Simulation summary

Sc₄N₂Te₃ (Pnma, orthorhombic), under uniaxial strain of -1.5% in the [100] direction | GGA-PBEsol | strain energy per atom 1.271 meV per atom | uniaxial normal stress (compression negative) -1.232 GPa